Computed values

DFT-r2SCAN run on La2Fe3Sn5 (P-1) finished: absolute DOS spin polarization at EF = 18 %
rev-vdW-DF2 run on Ti2HfS6 (#162) finished: mass per unit volume = 4.31 g/cm3, E_compound − E_competing phases = 14 meV atom⁻¹